Simulation summary

vanadium(IV) oxide(B) in C2/m, #12, (100) plane strained biaxially by -1%; PBE; net magnetic moment μ: 0.33 μB per atom
TiPtTe4 in P2/m, #10; r2SCAN; net magnetic moment μ: 0.04 μB per atom
Sc2BiFeO6 in Cm, #8, +2% biaxial strain in (001), no Poisson relaxation; PBE; net magnetic moment μ: 0.50 μB per atom
NiPt in R-3m, #166, +2% biaxial strain in (0001), no Poisson relaxation; PBE; net magnetic moment μ: 0.50 μB per atom [observed: unstrained NiPt (disordered, Fm-3m): saturation moment per atom 0.25 μB (disordered, vibrating sample magnetometer)]
AgCrTe2 in R3m, #160; revPBE+U; net magnetic moment μ: 0.76 μB per atom
cobaltous chloride, 2D slab, uniaxial strain εyy = +0.5%, y in-plane and ⊥ shortest lattice vector; r2SCAN; net magnetic moment μ: 1.00 μB per atom
Sr3ZrRuO7 in I4mm; AM05 (remark: doubtful: the run may have ended in a false, metastable or unconverged electronic or spin state); net magnetic moment μ: 0.00 μB per atom
Mn2CoAgSb2 in R3m, #160; vdW-DF-C09; net magnetic moment μ: 1.34 μB per atom
MnNi2Au in Pmm2, #25; LDA; net magnetic moment μ: 1.16 μB per atom
MgCo3Sn4O12 in Im-3; r2SCAN; net magnetic moment μ: 0.15 μB per atom
cobalt metal in Fm-3m, #225; r2SCAN; net magnetic moment μ: 1.89 μB per atom [observed: saturation moment per atom 1.7 μB (close-packed cubic)]
Zn2TiMnO6 in P4/mmm, #123; PBE; net magnetic moment μ: 0.31 μB per atom
HfVSe4 in P-3m1, #164, (0001) plane strained biaxially by +1%; PBE; net magnetic moment μ: 0.19 μB per atom
MoVSe4 in P-6m2, #187, (0001) plane strained biaxially by -2.25%; HSE06; net magnetic moment μ: 0.17 μB per atom
ordered VSe0.5Te1.5 in P3m1, #156; rev-vdW-DF2; net magnetic moment μ: 0.29 μB per atom
Fe2Co3Ni3 in P-4m2, +4.5% shear strain between [110] and [001]; PBEsol; net magnetic moment μ: 1.47 μB per atom
L10 AlMn; r2SCAN; net magnetic moment μ: 1.54 μB per atom
TiCoGe in P-62m, #189; LDA; net magnetic moment μ: 0.00 μB per atom
ZrVN2 in P-3m1, #164; PBEsol; net magnetic moment μ: 0.05 μB per atom
FePtPdNi in Pmmm, #47; PBE; net magnetic moment μ: 1.16 μB per atom
EuRhTl2Si2 in Imma; PBE+U; net magnetic moment μ: 1.23 μB per atom
Mn4Al11 in P-1, #2; LDA; net magnetic moment μ: 0.07 μB per atom
LuNi5 in P6/mmm, #191, (11-20) plane strained biaxially by +2.4%; r2SCAN; net magnetic moment μ: 0.30 μB per atom
MnCoPdNi in Pmmm, #47; LDA; net magnetic moment μ: 1.29 μB per atom
Fe2CoB in I-4, #82; PBE; net magnetic moment μ: 1.32 μB per atom
B2 TiAu; PBE; net magnetic moment μ: 0.48 μB per atom
Cr2ZrTiN4 in Pmm2, #25; LDA; net magnetic moment μ: 0.52 μB per atom
WReS2Se2 in P-6m2; r2SCAN; net magnetic moment μ: 0.12 μB per atom
FeScO3 in R32, #155; HSE06 (remark: not the ground state); net magnetic moment μ: 1.00 μB per atom
EuCuAl in Amm2, #38; PBE+U; net magnetic moment μ: 2.42 μB per atom
Cr2Si in P-3m1, #164, -2.4% biaxial strain in (11-20), no Poisson relaxation; PBE (remark: doubtful); net magnetic moment μ: 0.52 μB per atom
KCoCrF6 in C2/c, #15; r2SCAN; net magnetic moment μ: 0.00 μB per atom